Lu8Bi7VO32 [C2] / r²SCANh / enthalpy of formation: -2.28 eV/atom
B4 Ir5 Lu2(011) surface [Fmmm] / DFT (r2SCAN) / surface formation energy: 2.16 J/m²
Ca2 Co1 Ir1 O6 [P2₁/c], neutral point defect Vac_O, O-rich / DFT (r2SCAN) / formation enthalpy: 3.13 eV
Mg1 Se2 Zn1 [Pmn2₁], point defect C_Se / the study of a defect (r²SCAN+rVV10, against HSE06's band edges, with one trapped carrier's self-interaction removed) / defect formation energy E_f (EF at midgap, most favorable chemical potentials): 3.99 eV / mid-gap defect formation energy minimised over sites and allowed chemical potentials: 3.99 eV
Se3 Te1 Zn4 [I-42m] / r²SCAN+rVV10 / mass density: 5.46 g/cm3 / energy above the convex hull of competing phases: 14 meV per atom / E_coh per atom: 2.89 eV/atom
Li2 Ni1 O8 W2 [P-1] / r²SCAN+U / mass density: 7.04 g/cm3 / energy above the convex hull of competing phases: -9 meV per atom
SrCaAg2 [Pmma] / DFT (r2SCAN) / B0: 33 GPa
Ru2 Si2 Tm1 [I4/mmm] / DFT (r2SCAN) / B0: 169 GPa
Se1 Sn3 Zr5(11-22) surface [P6₃/mcm] / DFT (r2SCAN) / surface formation energy: 1.31 J/m²
Hf6 N3 Zn1(30-1) surface [P2₁/m] / DFT (r2SCAN) / surface formation energy: 1.73 J/m²
La3 Rh6 Sb5 [Pmmn] / DFT (r2SCAN) / B0: 105 GPa
Mo1 W6(70-71) surface [R-3] / DFT (r2SCAN) / work function: 4.26 eV
BaYCuTe3 [Cmcm] / an optimally tuned hybrid (PBE-based) / optimally tuned αSR: 35.7 % / quadratic spread of the Wannier function used to tune the functional: 3.21 Å²
CaSnF6 [R-3] / hybrid DFT (HSE06) / theoretical band gap: 8.12 eV
inverse perovskite Ca₃TlN / hybrid DFT (HSE06) / theoretical band gap: 0.00 eV
Ce4 S12 Si3 [R3c] / hybrid DFT (HSE06) / theoretical band gap: 3.00 eV [experiment: band gap 2.38 eV (trigonal)]
Al1 Fe4 Si3 [P4/mmm], point defect Siᵢ / DFT (r2SCAN) (remark: with the framework broken) / binding energy of a single interstitial Si atom: -7.00 eV
C4 Ta3 Zr1 [R-3m] / DFT (r2SCAN) / enthalpy of formation: -0.78 eV/atom
ThSnTe [P4/nmm] / r²SCAN+rVV10 / enthalpy of formation: -1.16 eV/atom
Al6 Cu1 Ru5 [Immm] / RPBE (remark: on (123)) / RPBE electric double-layer capacitance: 17.6 μF/cm² / RPBE potential of zero charge U_PZC: -0.15 V
Hf3 Mo1 O32 Sr24 [P4/mmm] / DFT (r2SCAN) / shear modulus G: 58 GPa / tensile modulus: 145 GPa
BiOS [Cmce] / rev-vdW-DF2 / enthalpy of formation: -0.88 eV/atom
Mg2Ag5Cd [P4/mmm] / r²SCAN+rVV10 (remark: 45% if the elements aren't told apart) / proportion of the equilibrium particle surface occupied by the dominant facet type: 26 %
Al1 Co4 Zr1 [F-43m], without spin polarization / DFT (r2SCAN) / B0: 211 GPa